monoclinic ordered Ge0.5Si2.5N4 (Pm) (under biaxial strain of -1.5% in the (001) plane) was studied in revPBE, where its hole effective mass (harmonic mean over directions) equals 1.132 m0. Within DFT (LDA), ferroelectric orthorhombic zirconium oxide is found to have a hole effective mass (harmonic mean over directions) of 1.892 m0. Within DFT-PBE, orthorhombic Cd1 Mg1 O4 Zn2 (Amm2) (under biaxial strain of -2.4% in the (001) plane) is found to have a hole effective mass (harmonic mean over directions) of 0.508 m0, an E(ε) − E(0) of 9.129 meV atom⁻¹ and an average in-plane normal stress (+ tensile, − compressive) of -4.303 GPa. tetragonal zirconium germanate (ZrGeO4) (P-4m2) was studied in DFT-PBE (remark: doubtful), where its hole effective mass (harmonic mean over directions) equals 1.633 m0.